compound & symmetry & case & method & remark & result \\
\hline
GaAl3P4 & P-43m & Nb on Ga's site, an ordered alloy & DFT-HSE06 & a charge may not be stable & highest stable charge 2 e \\
ordered In$_{0.5}$Al$_{0.5}$P & P$\bar{4}$m2 & point defect Pb$_{Al}$ & DD-RSH-CAM & this method missed its lab check & highest stable charge 1 e; lowest stable charge -1 e \\
ordered Mg$_{0.25}$Zn$_{0.75}$Se & P$\bar{4}$3m & point defect C$_{i}$, chemically ordered alloy & r2SCAN with HSE06 band edges & a lower state may be missing & highest stable charge 2 e; lowest stable charge -1 e \\
Si2CN4 & Aea2 & Er on Si's site & DFT-HSE06 & a further charge may be stable; not checked against measurements & highest stable charge 3 e; lowest stable charge -1 e \\
wurtzite ZnO & P63mc & interstitial Pt & DD-RSH-CAM & a further charge may be stable; a lower state may be missing; this method missed its lab check & highest stable charge 4 e; lowest stable charge 0.00 e \\
zinc-blende ZnS & F-43m & interstitial H & DD-RSH-CAM & this method missed its lab check & highest stable charge 1 e; lowest stable charge -1 e \\
B$_4$C & Cm & point defect Pt$_{i}$ & r2SCAN with HSE06 band edges & a lower state may be missing & highest stable charge 2 e; lowest stable charge -2 e \\
ordered Ga$_{0.875}$Al$_{0.125}$As & F$\bar{4}$3m & point defect Ru$_{i}$, chemically ordered alloy & DD-RSH-CAM & a lower state may be missing; a charge may not be stable; this method missed its lab check & highest stable charge 2 e \\
Pb2ZrTiO6 & R3m & Li on Zr's site & DD-RSH-CAM & a lower state may be missing; a further charge may be stable & highest stable charge 3 e \\
wurtzite BeO & P63mc & Er on Be's site & DD-RSH-CAM & the carriers may be the host's own; this method missed its lab check & highest stable charge 1 e \\
ordered Mg$_{0.5}$Zn$_{0.5}$O & Pmc2$_1$ & point defect Bi$_{Zn}$, chemically ordered alloy & DFT-HSE06 & a further charge may be stable & highest stable charge 3 e; lowest stable charge 0.00 e \\
zircon-type ZrSiO$_4$ & - & point defect Be$_{Zr}$ & r2SCAN with HSE06 band edges & a further charge may be stable & highest stable charge 2 e; lowest stable charge -2 e \\
α-quartz GeO$_2$ & P3$_1$21 & point defect Br$_{O}$ & DFT-HSE06 & a further charge may be stable; the carriers may be the host's own; a charge may not be stable; this method missed its lab check & highest stable charge 3 e \\
cubic CaF$_2$ & - & point defect Cr$_{i}$ & DD-RSH-CAM & a lower state may be missing; a further charge may be stable; the carriers may be the host's own; a charge may not be stable; this method missed its lab check & highest stable charge 4 e \\
ordered Mg$_{0.75}$Cd$_{0.25}$Te & P$\bar{4}$3m & point defect Zn$_{Mg}$, chemically ordered alloy & DD-RSH-CAM & a charge may not be stable; a further charge may be stable & highest stable charge 2 e; lowest stable charge 0.00 e \\
GeAsSe & Pnna & interstitial O & DD-RSH-CAM & a lower state may be missing; the guest may have taken a host atom's site; this method missed its lab check & highest stable charge 2 e \\
CdTe & - & point defect Rh$_{Cd}$ & DFT-HSE06 & a charge may not be stable & highest stable charge 1 e \\
ordered AlSb$_{0.5}$As$_{0.5}$ & P$\bar{4}$m2 & point defect Se$_{As}$, chemically ordered alloy & r2SCAN+rVV10 with HSE06 band edges & this method missed its lab check & highest stable charge 1 e; lowest stable charge 0.00 e \\
rhombohedral BaTiO$_3$ & - & point defect Zn$_{Ti}$ & r2SCAN with HSE06 band edges & a further charge may be stable & highest stable charge 0.00 e; lowest stable charge -2 e \\
zinc-blende Ge$_{0.5}$Si$_{0.5}$ & F$\bar{4}$3m & point defect Na$_{Ge}$ & r2SCAN with HSE06 band edges & - & highest stable charge 1 e \\
cubic SrTiO$_3$ & Pm$\bar{3}$m & point defect Er$_{Ti}$ & r2SCAN with HSE06 band edges & this method missed its lab check & highest stable charge 1 e; lowest stable charge -1 e \\
Al8SbAs7 & F-43m & Sn on As's site, an ordered alloy, on the 24g site with 4 Al neighbours at a mean 2.47 Å & DD-RSH-CAM & this method missed its lab check & highest stable charge 1 e; lowest stable charge -1 e \\
Al4Sb3As & P-43m & C on Sb's site, an ordered alloy & r2SCAN+rVV10 with HSE06 band edges & this method missed its lab check & highest stable charge 0.00 e; lowest stable charge -1 e \\
B1 PbSe & - & point defect Bi$_{Se}$ & r2SCAN+rVV10 with HSE06 band edges & this method missed its lab check & highest stable charge 0.00 e; lowest stable charge -1 e \\
tellurobismuthite (Bi$_2$Te$_3$) & - & point defect In$_{Bi}$ & DD-RSH-CAM & a further charge may be stable; a charge may not be stable; this method missed its lab check & highest stable charge 0.00 e; lowest stable charge -1 e \\
α-GeSe & Pnma & point defect Pd$_{Ge}$ & DFT-HSE06 & a further charge may be stable & highest stable charge 0.00 e; lowest stable charge -2 e \\
ZnTe & F-43m & Er on Zn's site & r2SCAN+rVV10 with HSE06 band edges & the carriers may be the host's own; this method missed its lab check & highest stable charge 1 e \\
YAl3N4 & Cm & Ba on Y's site, an ordered alloy & r2SCAN with HSE06 band edges & this method missed its lab check & highest stable charge 1 e; lowest stable charge -1 e \\
rhombohedral YOF & - & point defect Re$_{Y}$ & DD-RSH-CAM & the carriers may be the host's own; a charge may not be stable & highest stable charge 4 e; lowest stable charge -4 e \\
wurtzite CdS & - & point defect Ba$_{Cd}$ & DD-RSH-CAM & a further charge may be stable & highest stable charge 1 e; lowest stable charge 0.00 e \\
anatase TiO$_2$ & I4$_1$/amd & point defect Gd$_{Ti}$ & DFT-HSE06 & a charge may not be stable; a further charge may be stable; not checked against measurements & highest stable charge 2 e \\
zinc-blende InSb & F-43m & interstitial Ru & r2SCAN+rVV10 with HSE06 band edges & a lower state may be missing; a further charge may be stable; a charge may not be stable; the guest may have taken a host atom's site; this method missed its lab check & highest stable charge 2 e \\